According to r2SCAN with HSE06 band edges, an interstitial K atom in Al7BN8 [Cm] (chemically ordered alloy) (remark: a lower state may be missing; the carriers may be the host's own; a further charge may be stable) has an upper limit of the stable charge-state range of 1 e.
At the DD-RSH-CAM level, substitutional O on the Sb site in Al4Sb3As [P-43m] (chemically ordered alloy) (remark: this method missed its lab check) shows an upper limit of the stable charge-state range of 1 e and a lowest charge state that is stable of -1 e.
According to hybrid DFT (HSE06), Pd on Cd's site in zinc-blende CdTe [F-43m] has an upper limit of the stable charge-state range of 1 e.
According to hybrid DFT (HSE06), Ce on Zr's site in ZrO2 [Pca21] (remark: a further charge may be stable; not checked against measurements) has an upper limit of the stable charge-state range of 0.00 e.
At the hybrid DFT (HSE06) level, Rh on Ca's site in CaF2 [Fm-3m] (remark: a further charge may be stable; the carriers may be the host's own; a charge may not be stable) shows an upper limit of the stable charge-state range of 3 e.
At the DD-RSH-CAM level, interstitial Au in InAl3P4 [P-43m] (an ordered alloy) (remark: a lower state may be missing; this method missed its lab check) shows an upper limit of the stable charge-state range of 1 e and a lowest charge state that is stable of -1 e.
According to DD-RSH-CAM, substitutional vanadium on the Bi site in tellurobismuthite (Bi2Te3) (remark: a further charge may be stable; this method missed its lab check) has an upper limit of the stable charge-state range of 0.00 e and a lowest charge state that is stable of -1 e.
According to hybrid DFT (HSE06), an interstitial Na atom in ZnMgO2 [Pmc21] (chemically ordered alloy) (remark: a lower state may be missing; this method missed its lab check) has an upper limit of the stable charge-state range of 1 e and a lowest charge state that is stable of 0.00 e.
At the r2SCAN with HSE06 band edges level, Cr on Ce's site in ceria (CeO2) [Fm-3m] (remark: a further charge may be stable; this method missed its lab check) shows an upper limit of the stable charge-state range of 2 e.
According to hybrid DFT (HSE06), substitutional Ba on the Sb site in orthorhombic Sb2S3 (at the 4c position, 6 × S at ⟨d⟩ = 2.84 Å) (remark: not checked against measurements) has an upper limit of the stable charge-state range of 1 e and a lowest charge state that is stable of -1 e.
At the hybrid DFT (HSE06) level, Mg on In's site in InAl3As4 [P-43m] (an ordered alloy) (remark: not checked against measurements) shows an upper limit of the stable charge-state range of 0.00 e and a lowest charge state that is stable of -1 e.
At the r2SCAN with HSE06 band edges level, Cd on Al's site in InAlP2 [P-4m2] (remark: this method missed its lab check) shows an upper limit of the stable charge-state range of 0.00 e and a lowest charge state that is stable of -1 e.
At the hybrid DFT (HSE06) level, substitutional Ag on the Al site in B3 AlP shows an upper limit of the stable charge-state range of 1 e and a lowest charge state that is stable of -2 e.
At the DD-RSH-CAM level, substitutional Ti on the Al site in Al2SbAs [P-4m2] (chemically ordered alloy) (remark: a charge may not be stable; this method missed its lab check) shows an upper limit of the stable charge-state range of 1 e.
At the r2SCAN with HSE06 band edges level, an interstitial B atom in Al8SbAs7 [F-43m] (chemically ordered alloy) (remark: a lower state may be missing; a further charge may be stable) shows an upper limit of the stable charge-state range of 1 e and a lowest charge state that is stable of -1 e.
At the hybrid DFT (HSE06) level, an interstitial Al atom in ZnMgSe2 [P-4m2] (chemically ordered alloy) (remark: a lower state may be missing; this method missed its lab check) shows an upper limit of the stable charge-state range of 3 e and a lowest charge state that is stable of -1 e.